crystal & symmetry & system & theory & remark & result \\
\hline
CaSnSe$_{2}$ & R$\bar{3}$m, no. 166 & +0.75% biaxial strain in the (11-20) plane & DFT (PBE) & - & hole eff. mass (directional harmonic avg.) 0.276 m0; strain energy per atom 0.837 meV per atom; mean in-plane normal stress in the tension-positive convention 0.677 GPa \\
GeSi$_{5}$N$_{8}$ & Pm, no. 6 & +2.25% shear strain between [010] and [001] & DFT (PBEsol) & - & hole eff. mass (directional harmonic avg.) 1.066 m0; strain energy per atom 1.525 meV per atom; σ$_{shear}$ 2.000 GPa \\
defect chalcopyrite ZnGa2S4 & I-4 & -1% biaxial strain in the (001) plane & AM05 & - & hole eff. mass (directional harmonic avg.) 0.450 m0; strain energy per atom 0.957 meV per atom; mean in-plane normal stress in the tension-positive convention -0.702 GPa \\
Cd$_{4}$SeTe$_{3}$ & I$\bar{4}$2m, no. 121 & - & DFT (PBEsol) & - & hole eff. mass (directional harmonic avg.) 0.136 m0 \\
CaPbHfTiO$_{6}$ & Pm, no. 6 & at 6 GPa & DFT (PBEsol) & doubtful: the cells may differ in a second way, such as a distortion that only some of them made, so their differences needn't come from the stated change & hole eff. mass (directional harmonic avg.) 0.849 m0 \\
MgZn$_{5}$O$_{6}$ & Cm, no. 8 & - & DFT (PBE) & - & hole eff. mass (directional harmonic avg.) 0.601 m0 \\
Zr$_{2}$Br$_{5}$Cl$_{3}$ & P1, no. 1 & +2.4% biaxial strain in the (010) plane, other dimensions held & GLLB-SC & doubtful & hole eff. mass (directional harmonic avg.) 2.078 m0 \\
SnSi$_{3}$O$_{8}$ & P2/m, no. 10 & - & DFT (PBE) & - & hole eff. mass (directional harmonic avg.) 1.353 m0 \\
Sr$_{2}$HfTiO$_{6}$ & Amm2, no. 38 & -2.4% biaxial strain in the (010) plane, other dimensions held & DFT (PBEsol) & - & hole eff. mass (directional harmonic avg.) 1.206 m0; mean in-plane normal stress in the tension-positive convention -10.48 GPa \\
Si$_{2}$GeN$_{4}$ & P2$_{1}$/m, no. 11 & +2% uniaxial strain along [100] & GFN1-xTB (tight binding) & - & hole eff. mass (directional harmonic avg.) 2.064 m0; strain energy per atom 2.636 meV per atom; uniaxial normal stress (compression negative) 3.617 GPa \\
anhydrite II (CaSO$_{4}$) & - & +1.6% uniaxial strain along [100] & r2SCAN meta-GGA & doubtful & hole eff. mass (directional harmonic avg.) 4.043 m0 \\
Li3Te4TaO12 & P1 & - & DFT (PBEsol) & - & hole eff. mass (directional harmonic avg.) 2.602 m0 \\
CaAl2SnO6 & R32 & - & vdW-DF-cx & doubtful & hole eff. mass (directional harmonic avg.) 1.922 m0 \\
MgZn$_{4}$O$_{5}$ & C2/m, no. 12 & +2.25% uniaxial strain along [001], other dimensions held & r²SCAN+D4 & doubtful & hole eff. mass (directional harmonic avg.) 0.902 m0 \\
YNbO$_{4}$ & P$\bar{4}$m2, no. 115 & at 16 GPa & DFT (PBEsol) & - & hole eff. mass (directional harmonic avg.) 1.287 m0 \\
AgCd2InS4 & Pmn21 & - & DFT (PBE) & - & hole eff. mass (directional harmonic avg.) 0.318 m0 \\